Calculated properties

PBEsol predicts that ordered AlP0.25As0.75 in Cm has an energy of formation of -0.46 eV/atom. PET-OMat-S (machine-learned potential) gives CaNiZnP2 in I-4m2 an energy of formation of -0.61 eV/atom. r2SCAN predicts that TiReSi in P-62m (remark: doubtful: it includes the strain energy of another functional's geometry) has an energy of formation of -0.79 eV/atom. LAK gives a sheet of ScSnSbTe4 in R3m (1 layer) (remark: doubtful: it includes the strain energy of another functional's geometry) an energy of formation of -0.45 eV/atom. PBE+D3(BJ) gives Mg2SnBr6 in C2/m an energy of formation of -1.47 eV/atom. LAK gives SnGe2SeTe2 in P3m1 (remark: doubtful: it includes the strain energy of another functional's geometry) an energy of formation of -0.06 eV/atom. PBE+D3(BJ) predicts that a sheet of BiSbTe3 in R3m (1 layer) has an energy of formation of -0.08 eV/atom. PBEsol gives Fe5CoNi4 in P2/m an energy of formation of -0.03 eV/atom. PBE predicts that ordered Hf0.5Zr0.5N in P4/mmm has an energy of formation of -1.74 eV/atom. LDA predicts that Cd2Zn5O7 in R3m (remark: doubtful: it includes the strain energy of another functional's geometry) has an energy of formation of -1.61 eV/atom. SevenNet-0 (machine-learned potential) predicts that CdMg3ZnO5 in Cm has an energy of formation of -2.08 eV/atom. PBEsol predicts that In2Ga2PSb3 in R3m has an energy of formation of -0.05 eV/atom. MACE-MPA-0+D3(BJ) (machine-learned potential) predicts that In4Al3GaP6As2 in Pm has an energy of formation of -0.30 eV/atom. r2SCAN+D3(BJ) predicts that In3Ga3Se5Te in Cm has an energy of formation of -0.62 eV/atom. PBEsol gives ZrTa2C3 in P-3m1 an energy of formation of -0.80 eV/atom. PBE+D3 predicts that In2AlSb3 in I-4m2 (remark: doubtful: it includes the strain energy of another functional's geometry) has an energy of formation of -0.11 eV/atom.